DFT results

Task: estimate the rev-vdW-DF2 result for a 4-atom Ni cluster on monolayer WSe2 (lowest form found, unreacted with the surface) (remark: the same calculation in r2SCAN+rVV10 missed its lab check; rests on an intact structure that is metastable against reacting with the surface).
Answer: binding energy per atom against isolated adatoms (positive if bound) 0.16 eV, energy to detach one atom as an isolated adatom 0.28 eV, energy per atom relative to the bulk metal 1.93 eV and energy to split into adsorbed clusters of 2 and 2 atoms 0.63 eV

Task: estimate the DFT-PBEsol result for a cluster of 3 Pt atoms on TiN(111) where the next N layer is replaced in full by NH (lowest form found, unreacted with the surface) (remark: the same calculation in r2SCAN+rVV10 missed its lab check; rests on an intact structure that is metastable against reacting with the surface; an idealized termination).
Answer: binding energy per atom against isolated adatoms (positive if bound) 1.14 eV, energy to detach one atom as an isolated adatom 2.10 eV and energy per atom relative to the bulk metal 2.63 eV